Relaxed structures from a DFT study of interstitial Zn at the As core of the 30° Shockley partial in AlAs (F-43m)

They can include metastable forms and reference structures, such as a clean host or a free molecule. Learned potentials proposed many of the starting structures, and made any amorphous part.

The defect in the dipole's cell (Al288As288Zn, charge +2), relaxed in r2SCAN:
577
Lattice="21.4726 -19.6914 0.9582 20.3661 19.6914 -0.876 0 0 16.0645" pbc="T T T"
As 12.513 9.413 -0.373
Al 14.849 10.226 -0.258
Al 28.769 10.259 -0.313
As 17.216 6.141 -0.202
As 24.186 6.14 -0.168
Al 19.54 6.954 -0.168
Al 26.49 6.966 -0.221
As 19.515 9.413 -0.188
As 26.466 9.42 -0.231
Al 21.835 10.23 -0.181
As 14.874 12.694 -0.24
As 21.842 12.69 -0.151
Al 17.209 13.506 -0.163
Al 24.158 13.51 -0.18
As 21.945 2.858 -0.083
Al 17.283 3.684 -0.131
Al 24.248 3.685 -0.105
As 17.27 15.97 -0.082
As 24.196 15.972 -0.107
Al 19.607 16.804 -0.054
Al 22.073 0.404 0.042
As 12.848 -0.42 0.132
Al 15.157 0.419 0.055
Al 26.907 -2.874 0.242
Al 12.977 -2.888 0.275
As 29.339 -6.962 0.39
As 31.686 -3.611 0.388
Zn 9.683 -0.676 0.409
Al 10.707 -6.198 0.463
Al 31.666 -6.108 0.482
As 10.68 -3.735 0.463
As 8.393 -6.987 0.592
Al 6.141 -2.889 0.712
Al 34.043 -2.86 0.804
As 6.289 -0.414 0.838
Al 3.995 0.428 0.929
As 41.249 -0.423 1.049
Al 38.958 0.419 1.1
As 34.243 -0.396 1.165
As 4.244 2.879 1.196
Al 6.596 3.687 1.263
As 6.655 6.147 1.367
Al 34.574 3.779 1.461
As 34.592 6.216 1.502
Al 9.001 6.925 1.553
Al 11.345 10.251 1.612
As 11.427 2.82 1.682
As 32.257 3.045 1.665
As 13.704 6.135 1.715
Al 29.948 7.023 1.659
As 29.939 9.465 1.674
Al 13.761 3.676 1.795
Al 27.7 3.705 1.845
As 20.707 6.135 1.848
As 27.66 6.158 1.779
Al 16.037 6.953 1.792
Al 23.021 6.953 1.84
As 16.02 9.415 1.763
As 22.992 9.409 1.824
Al 18.349 10.229 1.817
Al 25.304 10.226 1.786
As 18.365 12.691 1.846
As 25.296 12.68 1.818
As 18.46 2.862 1.897
As 25.414 2.861 1.908
Al 20.775 3.68 1.913
Al 20.69 13.512 1.865
As 20.744 15.973 1.945
Al 23.067 16.81 1.926
As 30.121 -0.426 2.028
Al 18.607 0.41 2.049
Al 25.557 0.408 2.031
As 16.3 -0.414 2.085
As 23.261 -0.423 2.053
Al 32.262 0.675 2.105
As 18.757 -16.814 2.19
Al 21.079 -15.983 2.157
As 21.144 -13.524 2.24
As 21.084 -3.691 2.184
Al 16.431 -2.87 2.204
Al 23.398 -2.877 2.193
Al 11.782 0.435 2.207
Al 16.54 -12.676 2.298
Al 23.469 -12.704 2.252
As 16.536 -10.226 2.325
As 23.492 -10.244 2.282
Al 18.852 -9.415 2.282
Al 25.82 -9.435 2.327
As 18.827 -6.96 2.265
As 25.814 -6.972 2.302
Al 14.179 -6.153 2.339
Al 21.143 -6.147 2.252
As 14.126 -3.696 2.288
As 28.103 -3.692 2.286
Al 30.428 -2.867 2.338
Al 11.889 -9.423 2.444
Al 28.141 -6.16 2.374
As 30.495 -10.286 2.471
As 11.869 -6.97 2.465
As 32.838 -6.957 2.518
Al 7.237 -6.202 2.626
Al 9.557 -3.014 2.568
Al 35.181 -6.175 2.718
As 7.243 -3.753 2.697
As 9.615 -0.575 2.741
As 35.237 -3.706 2.796
Al 37.595 -2.896 2.892
As 2.861 -0.415 2.939
Al 7.415 0.45 2.896
Al 0.56 0.42 2.999
As 37.81 -0.437 3.091
Al 35.541 0.409 3.153
As 7.782 2.864 3.283
As 35.681 2.872 3.423
Al 33.435 7.018 3.525
Al 10.167 3.593 3.619
As 10.175 6.076 3.597
As 12.511 9.411 3.644
Al 31.103 3.851 3.682
As 31.105 6.271 3.663
Al 12.507 6.933 3.7
Al 28.776 10.243 3.704
As 14.956 2.853 3.837
As 28.867 2.879 3.846
As 17.214 6.137 3.815
As 24.19 6.138 3.847
Al 19.538 6.952 3.848
Al 26.494 6.967 3.793
As 19.513 9.411 3.828
As 26.469 9.418 3.784
Al 14.845 10.226 3.761
Al 21.833 10.229 3.835
As 14.868 12.696 3.78
Al 24.156 13.509 3.841
As 21.949 2.858 3.93
Al 17.281 3.681 3.887
Al 24.25 3.683 3.909
As 21.84 12.689 3.866
Al 17.203 13.505 3.856
As 17.258 15.969 3.942
As 24.197 15.972 3.916
Al 22.099 0.405 4.048
Al 28.959 0.418 4.026
Al 19.593 16.803 3.964
As 19.801 -0.417 4.055
As 26.689 -0.429 4.072
Al 15.169 0.409 4.107
As 22.221 -16.812 4.158
Al 17.624 -15.978 4.214
Al 24.555 -15.985 4.17
As 17.609 -3.693 4.206
As 24.579 -3.699 4.222
Al 19.916 -2.872 4.181
As 12.877 -0.438 4.239
As 17.675 -13.52 4.29
As 24.626 -13.525 4.259
Al 19.993 -12.698 4.255
Al 26.961 -12.715 4.327
As 20.005 -10.24 4.286
As 26.993 -10.248 4.348
Al 15.378 -9.419 4.342
Al 22.327 -9.425 4.286
As 15.355 -6.968 4.33
As 22.31 -6.967 4.268
Al 24.633 -6.159 4.296
Al 17.665 -6.148 4.273
Al 12.987 -2.898 4.315
Al 26.896 -2.881 4.262
As 13.066 -10.236 4.422
As 29.339 -6.959 4.405
As 31.696 -3.616 4.401
Al 29.328 -9.44 4.455
Al 10.717 -6.206 4.513
Al 31.669 -6.113 4.497
As 8.401 -7.001 4.614
As 10.705 -3.755 4.567
Al 6.146 -2.895 4.742
Al 34.065 -2.885 4.799
As 6.312 -0.427 4.897
Al 4.015 0.425 4.972
As 41.216 -0.422 5.067
Al 38.926 0.42 5.133
Al 32.227 0.676 5.088
As 34.367 -0.437 5.151
As 4.243 2.879 5.218
Al 6.592 3.692 5.289
Al 34.585 3.775 5.449
As 6.653 6.151 5.387
As 34.594 6.211 5.511
As 32.277 3.024 5.647
Al 8.999 6.931 5.569
Al 11.344 10.253 5.629
As 11.394 2.776 5.7
As 13.693 6.112 5.731
Al 29.945 7.018 5.696
As 29.94 9.455 5.7
Al 13.741 3.645 5.809
Al 27.695 3.705 5.843
As 27.656 6.155 5.796
Al 16.028 6.94 5.807
As 16.016 9.404 5.778
As 22.99 9.407 5.839
Al 18.345 10.221 5.832
Al 25.303 10.22 5.802
As 25.293 12.672 5.835
As 18.472 2.864 5.91
As 25.41 2.86 5.925
Al 20.783 3.682 5.927
As 20.71 6.137 5.862
Al 23.023 6.952 5.853
As 18.361 12.683 5.86
Al 20.684 13.506 5.88
Al 23.049 16.807 5.938
As 30.238 -0.386 6.019
As 20.731 15.967 5.957
As 16.381 -0.426 6.082
As 23.251 -0.424 6.081
Al 18.661 0.413 6.056
Al 25.542 0.407 6.067
As 18.748 -16.812 6.21
Al 21.071 -15.98 6.176
As 21.084 -3.692 6.203
Al 16.463 -2.882 6.217
Al 23.397 -2.879 6.211
As 21.14 -13.521 6.256
Al 16.541 -12.677 6.311
Al 23.465 -12.7 6.268
As 16.536 -10.228 6.341
As 23.492 -10.24 6.298
Al 18.851 -9.416 6.298
Al 25.821 -9.431 6.347
As 18.827 -6.962 6.283
As 25.818 -6.966 6.319
Al 21.142 -6.148 6.269
As 14.171 -3.727 6.293
As 28.117 -3.679 6.3
Al 30.443 -2.839 6.341
Al 11.668 0.374 6.259
Al 14.201 -6.18 6.351
Al 28.146 -6.15 6.39
As 30.494 -10.282 6.487
Al 11.905 -9.476 6.452
As 11.909 -7.045 6.461
As 32.835 -6.954 6.537
Al 7.237 -6.218 6.642
Al 9.545 -3.027 6.638
Al 35.176 -6.167 6.74
As 7.233 -3.772 6.725
As 35.221 -3.693 6.828
Al 37.576 -2.884 6.913
As 2.817 -0.418 6.939
Al 0.536 0.425 7
Al 7.353 0.435 6.982
As 37.734 -0.417 7.123
As 9.538 -0.614 7.248
Al 35.454 0.467 7.218
As 7.774 2.856 7.306
As 35.659 2.91 7.45
Al 33.438 6.997 7.547
Al 10.164 3.599 7.632
As 10.171 6.08 7.609
Al 31.103 3.765 7.683
As 31.12 6.206 7.675
Al 12.506 6.933 7.712
As 12.51 9.41 7.658
Al 28.769 10.238 7.72
As 14.972 2.855 7.844
As 17.218 6.141 7.829
Al 26.49 6.959 7.811
As 19.512 9.41 7.844
As 26.465 9.409 7.801
Al 14.846 10.223 7.774
As 14.869 12.692 7.792
As 21.95 2.858 7.948
As 28.848 2.891 7.858
Al 17.291 3.686 7.897
Al 24.25 3.684 7.927
As 24.186 6.137 7.864
Al 19.541 6.953 7.863
Al 21.831 10.225 7.851
As 21.832 12.683 7.882
Al 17.203 13.503 7.868
Al 24.146 13.501 7.854
As 17.258 15.967 7.949
As 24.167 15.959 7.928
Al 29.029 0.455 7.997
Al 19.59 16.803 7.977
As 13.006 -0.47 8.143
As 19.798 -0.417 8.089
As 26.746 -0.418 8.077
Al 15.252 0.414 8.071
Al 22.093 0.405 8.077
As 22.216 -16.808 8.173
Al 17.616 -15.972 8.235
Al 24.549 -15.978 8.187
As 17.616 -3.697 8.233
As 24.585 -3.693 8.238
Al 19.92 -2.872 8.203
As 17.671 -13.515 8.308
As 24.623 -13.52 8.275
Al 19.99 -12.695 8.273
Al 26.96 -12.717 8.349
As 20.005 -10.237 8.304
Al 22.326 -9.422 8.303
As 22.312 -6.963 8.285
Al 17.668 -6.152 8.295
Al 24.635 -6.154 8.312
Al 13.027 -2.932 8.307
Al 26.905 -2.875 8.274
As 26.992 -10.25 8.367
Al 15.377 -9.429 8.363
As 15.359 -6.978 8.356
As 29.337 -6.959 8.423
As 31.685 -3.61 8.42
As 13.066 -10.255 8.451
Al 29.327 -9.439 8.472
Al 10.75 -6.319 8.492
Al 31.665 -6.107 8.514
As 10.79 -3.909 8.499
As 8.404 -7.014 8.626
Al 6.103 -2.902 8.746
Al 34.043 -2.858 8.836
As 6.135 -0.431 8.899
Al 3.895 0.446 8.988
As 41.219 -0.423 9.075
Al 38.936 0.421 9.128
As 34.245 -0.394 9.197
As 4.229 2.887 9.237
Al 6.596 3.676 9.312
As 6.652 6.139 9.409
Al 34.573 3.778 9.498
As 34.592 6.214 9.544
Al 8.998 6.926 9.585
Al 11.343 10.251 9.643
As 11.445 2.814 9.689
As 32.256 3.044 9.699
As 13.708 6.135 9.741
Al 29.948 7.012 9.693
As 29.942 9.45 9.708
As 9.596 -0.624 9.798
Al 13.77 3.675 9.815
As 27.658 6.152 9.813
Al 16.038 6.953 9.822
As 16.019 9.415 9.795
Al 18.347 10.227 9.849
Al 25.305 10.224 9.816
As 25.3 12.678 9.844
As 18.468 2.864 9.927
As 25.413 2.86 9.942
Al 20.78 3.682 9.943
Al 27.7 3.701 9.879
As 20.71 6.137 9.879
Al 23.023 6.954 9.871
As 22.992 9.409 9.855
As 18.358 12.688 9.878
Al 20.681 13.507 9.897
As 20.722 15.967 9.976
Al 23.039 16.803 9.954
As 16.354 -0.42 10.113
As 23.263 -0.422 10.095
As 30.121 -0.426 10.062
Al 11.796 0.397 10.061
Al 18.643 0.413 10.086
Al 25.558 0.407 10.068
Al 32.263 0.674 10.139
As 18.747 -16.812 10.223
Al 21.068 -15.977 10.191
As 21.087 -3.691 10.224
Al 16.461 -2.876 10.236
Al 23.4 -2.877 10.229
As 21.138 -13.52 10.273
Al 16.539 -12.677 10.334
Al 23.463 -12.7 10.285
As 23.489 -10.24 10.315
Al 18.851 -9.415 10.318
As 18.828 -6.961 10.306
As 25.812 -6.969 10.336
Al 21.144 -6.147 10.288
As 14.17 -3.722 10.32
As 28.102 -3.691 10.32
As 16.536 -10.228 10.365
Al 25.818 -9.433 10.363
Al 14.199 -6.177 10.371
Al 28.14 -6.158 10.408
Al 9.574 -3.032 10.418
Al 30.428 -2.867 10.372
As 30.493 -10.285 10.503
Al 11.906 -9.476 10.482
As 11.907 -7.043 10.499
As 32.836 -6.957 10.55
Al 7.243 -6.203 10.646
As 7.255 -3.752 10.706
Al 35.18 -6.175 10.751
As 35.235 -3.706 10.829
Al 7.481 0.397 10.792
Al 37.591 -2.896 10.926
As 2.771 -0.422 10.972
Al 0.498 0.427 11.035
As 37.807 -0.437 11.129
Al 35.539 0.409 11.19
As 7.823 2.81 11.303
As 35.678 2.872 11.461
Al 10.195 3.592 11.63
As 10.182 6.074 11.62
Al 33.436 7.018 11.573
Al 31.104 3.851 11.718
As 31.105 6.271 11.7
Al 12.512 6.936 11.725
As 12.512 9.414 11.674
Al 28.776 10.243 11.732
As 17.217 6.14 11.845
Al 26.494 6.967 11.825
As 26.469 9.418 11.815
Al 14.847 10.228 11.792
As 14.867 12.698 11.813
As 14.962 2.861 11.86
As 28.867 2.879 11.881
Al 17.286 3.683 11.914
Al 24.249 3.683 11.943
As 24.189 6.138 11.88
Al 19.54 6.953 11.879
As 19.514 9.411 11.859
Al 21.834 10.228 11.866
As 21.839 12.688 11.894
Al 17.203 13.506 11.89
Al 24.155 13.508 11.864
As 24.192 15.968 11.932
As 21.948 2.859 11.965
As 17.256 15.969 11.977
Al 19.59 16.803 12.001
As 12.862 -0.442 12.133
As 19.795 -0.415 12.109
As 26.69 -0.428 12.109
Al 15.155 0.413 12.079
Al 22.095 0.406 12.092
Al 28.96 0.418 12.061
As 22.208 -16.807 12.191
Al 24.543 -15.976 12.205
Al 19.917 -2.87 12.222
Al 17.62 -15.977 12.25
As 17.673 -13.519 12.327
As 24.621 -13.519 12.293
Al 19.991 -12.697 12.291
As 20.004 -10.239 12.323
Al 22.325 -9.424 12.321
As 22.31 -6.966 12.304
Al 24.632 -6.157 12.331
Al 17.665 -6.146 12.314
As 17.61 -3.69 12.255
As 24.579 -3.698 12.258
Al 12.991 -2.899 12.305
Al 26.896 -2.88 12.297
Al 26.958 -12.716 12.364
As 26.993 -10.25 12.382
Al 15.378 -9.417 12.384
As 15.355 -6.966 12.38
As 29.339 -6.961 12.438
As 31.696 -3.617 12.434
As 13.067 -10.236 12.483
Al 29.328 -9.442 12.488
Al 10.72 -6.217 12.485
Al 31.669 -6.114 12.53
As 10.712 -3.766 12.453
As 8.402 -7 12.636
Al 6.136 -2.89 12.741
Al 34.065 -2.886 12.834
As 6.268 -0.418 12.81
Al 3.982 0.43 12.944
As 41.206 -0.424 13.12
Al 32.23 0.676 13.124
As 34.368 -0.438 13.189
Al 38.919 0.419 13.177
As 4.249 2.877 13.238
Al 6.612 3.664 13.3
As 6.66 6.13 13.411
Al 34.585 3.776 13.488
As 34.595 6.213 13.555
Al 9.004 6.921 13.596
As 11.435 2.826 13.716
As 32.278 3.025 13.682
Al 29.945 7.029 13.729
As 29.938 9.469 13.734
Al 11.345 10.251 13.66
Al 13.765 3.678 13.836
As 13.707 6.137 13.76
As 27.657 6.161 13.829
Al 16.039 6.953 13.838
As 16.022 9.414 13.81
Al 25.303 10.224 13.832
As 18.462 2.863 13.944
Al 27.696 3.709 13.877
As 20.708 6.136 13.895
Al 23.021 6.953 13.886
As 22.991 9.408 13.871
Al 18.351 10.227 13.865
As 18.367 12.688 13.893
As 25.293 12.677 13.86
Al 20.692 13.51 13.912
As 25.41 2.862 13.959
Al 20.776 3.68 13.961
As 20.746 15.971 13.988
Al 23.068 16.809 13.964
As 9.501 -0.582 14.143
As 16.302 -0.413 14.116
As 23.249 -0.423 14.121
As 30.24 -0.386 14.053
Al 11.729 0.416 14.119
Al 18.609 0.411 14.092
Al 25.54 0.409 14.103
As 18.745 -16.813 14.244
Al 21.068 -15.979 14.211
As 21.082 -3.691 14.242
Al 16.435 -2.868 14.249
Al 23.395 -2.878 14.247
As 21.139 -13.521 14.291
Al 16.541 -12.675 14.349
Al 23.464 -12.699 14.303
As 23.492 -10.239 14.331
Al 18.851 -9.414 14.335
As 18.826 -6.959 14.323
Al 21.142 -6.147 14.306
As 14.131 -3.695 14.328
As 28.119 -3.679 14.333
As 16.536 -10.225 14.382
Al 25.821 -9.429 14.378
As 25.819 -6.965 14.351
Al 14.182 -6.153 14.386
Al 28.148 -6.15 14.423
Al 30.444 -2.839 14.375
As 30.496 -10.289 14.518
Al 11.891 -9.427 14.494
As 11.873 -6.976 14.501
Al 9.535 -3.017 14.468
As 32.835 -6.956 14.57
Al 7.234 -6.205 14.66
As 7.232 -3.757 14.727
Al 35.177 -6.168 14.773
As 35.223 -3.694 14.862
Al 37.579 -2.885 14.949
Al 7.379 0.446 14.854
As 2.86 -0.417 14.962
Al 0.565 0.421 15.036
As 37.737 -0.419 15.168
Al 35.457 0.465 15.257
As 7.796 2.844 15.329
As 35.663 2.907 15.484
As 10.178 6.076 15.642
Al 33.432 7.019 15.58
Al 10.182 3.595 15.655
Al 31.104 3.772 15.716
As 31.119 6.214 15.708
Al 12.511 6.935 15.745
As 14.958 2.864 15.882
As 28.85 2.895 15.89
Al 29.031 0.458 16.029
As 19.769 -0.416 16.117
As 26.749 -0.417 16.108
As 22.226 -16.811 16.201
Al 24.559 -15.984 16.211
Al 19.904 -2.87 16.235
Al 17.618 -15.974 16.27
As 17.674 -13.517 16.342
As 24.628 -13.525 16.305
Al 19.992 -12.697 16.307
As 20.008 -10.239 16.337
Al 22.329 -9.423 16.337
As 22.315 -6.964 16.318
Al 24.637 -6.154 16.344
Al 17.656 -6.144 16.327
As 17.593 -3.687 16.265
As 24.588 -3.693 16.27
Al 26.965 -12.721 16.37
As 26.995 -10.253 16.394
Al 15.37 -9.413 16.396
As 15.342 -6.959 16.389
As 13.054 -10.224 16.486
Al 29.329 -9.443 16.502
